DFT results

At the r2SCAN+rVV10 level, BrSY (Pmmn) shows a frequency of the lowest Γ-point optical mode of 50 cm⁻¹, a maximum phonon frequency ω_max at Γ (with NAC) of 366 cm⁻¹ and a smallest eigenvalue of the total (electronic + ionic) static dielectric tensor of 5.38.